Task: estimate the rev-vdW-DF2 result for an ordered monolayer of the thiol C4H10S (R-SH → RS* + ½ H2, R = butyl) on unmodified rhenium (0001) (grafting density 5.08 molecules/nm², 1 per simulation cell).
Answer: number of gauche defects in the tails 0 per cell, mean number of surface anchoring bonds 3 per molecule and average S(molecule)–Re(surface) bond distance 2.61 Å

Task: estimate the rev-vdW-DF2 result for an ordered monolayer of the amine C4H11N (R-NH2 → RNH2*, R = butyl) on unmodified tantalum (110) (grafting density 4.35 molecules/nm², 1 per simulation cell).
Answer: number of gauche defects in the tails 0 per cell, mean number of surface anchoring bonds 1 per molecule and adsorbate–surface N–Ta bond length 2.33 Å